DFT results

Sc2H3P3O9 (P6_3/m); r²SCAN; bulk modulus 16.4 GPa